GGA-PBE gives CNbTa (P3m1, #156) (remark: without LO-TO splitting) a top zone-centre optical mode of 630 1/cm. SevenNet-0 (machine-learned potential) predicts that B2 CoGa (Pm-3m) (+3% biaxial strain in the (110) plane, other dimensions held) (remark: without LO-TO splitting) has a top zone-centre optical mode of 174 1/cm. MACE-MPA-0 (machine-learned potential) predicts that As2N2Zn4Zr (P4/mmm, #123) (remark: without LO-TO splitting) has a top zone-centre optical mode of 513 1/cm. MACE-MPA-0 (machine-learned potential) predicts that KLaNb2O6 (P4/mmm, #123) (remark: without LO-TO splitting) has a top zone-centre optical mode of 559 1/cm. GGA-PBEsol gives rhombohedral perovskite AlLaO3 ([11-20] axis strained uniaxially by +0.75%) (remark: without LO-TO splitting) a top zone-centre optical mode of 747 1/cm. MACE-MPA-0 (machine-learned potential) gives CaO4Se (Cmcm, #63) (in the unit cell of CaSO4) (remark: without LO-TO splitting) a top zone-centre optical mode of 892 1/cm. PET-MAD-S 1.6 (machine-learned potential) gives GaYN2 (P4/mmm) (remark: without LO-TO splitting) a top zone-centre optical mode of 559 1/cm. EAM (force field) gives Co2Fe5Ni3 (P4/mmm, #123) (remark: without LO-TO splitting) a top zone-centre optical mode of 297 1/cm.